Pd4AuSn (C2/m), (100) slab, 16.7 Å slab by PET-OMAD-S (machine-learned potential) => surface energy 1.60 J/m²
La2ScAg (P4mm) by hybrid DFT (HSE06) => density of states within about 0.2 eV of the Fermi level 1.064 states/eV per atom, mean Fermi velocity 3.522 10⁵ m/s
Ba2MnS3 (Pnma), Al_Mn defect, 25% Al doping by DFT (r2SCAN) (remark: not the ground state) => lattice constant a 8.839 Å, lattice constant b 4.330 Å, lattice constant c 17.12 Å, mean distance from the doped site to its 4 nearest neighbours 2.343 Å, change in volume per atom -0.538 %
barium hafnium sulfide (BaHfS3) (R-3c) by B3PW91 => calculated widest gap near the Fermi level 2.326 eV, calculated gap between filled and empty levels 2.326 eV
La5As4Bi (R-3m), (11-20) slab, 6.5 Å slab by DFT (r2SCAN) => mean distance to the nearest neighbour 3.056 Å, distance between the film's outermost nuclei 5.099 Å, shortest distance between two atoms 2.998 Å
ErTiGe, (001) film, about 8 Å thick, with Gd for the outermost Er by DFT (r2SCAN) => calculated band gap 0.00 eV
TiRu6Al5 (Cmmm), (010) slab, 19.0 Å slab by DFT (PBEsol) => work function 4.76 eV
CsKSiH6 (F-43m), neutral H interstitial, 72-atom cell, from the pure elements by r2SCAN+D3(BJ)-ATM => defect formation energy 1.26 eV
Y4RuIr (C2/c), neutral Y vacancy (4-fold site), 24-atom cell, from the pure elements by r2SCAN+SOC (remark: doubtful: it includes the strain energy of another functional's geometry) => defect formation energy 2.28 eV
HgGaTeI (P3m1), two-dimensional crystal, 2 monolayers by HSEsol (remark: doubtful) => ionization potential 5.36 eV
D022 VPd3 (I4/mmm), In substituting for Pd (site 2 of 2), 1 in 24 by hybrid DFT (HSE06) (remark: doubtful) => net spin moment of the cell 17.45 μB
ordered In0.5Ga0.5N (Cc), neutral V_In defect (site 1 of 2), 32-atom simulation cell by DFT (r2SCAN) => net spin moment of the cell 3 μB, largest spin moment on one atom 0.669 μB
ordered ScTa0.5Nb0.5Ge (P-4m2) by HSEsol => density of states within about 0.2 eV of the Fermi level 0.785 states/eV per atom
SrVNiAs2 (I-4m2), Pt_Ni defect, on 1 of 5 sublattice sites by DFT (r2SCAN) => density of states within about 0.4 eV of the Fermi level 0.473 states/eV per atom, spin polarisation near the Fermi level 36.71 %, net spin moment of the cell 6.205 μB, largest spin moment on one atom 1.611 μB
In2GaAl2P3Sb2 (C2) by DFT (PBEsol) => volume 25.5 Å³ per atom
ordered Zr0.5Ti0.5Pd (P4/mmm), (110) slab, 10.8 Å slab by DFT-LDA => density of states within about 0.2 eV of the Fermi level 1.128 states/eV per atom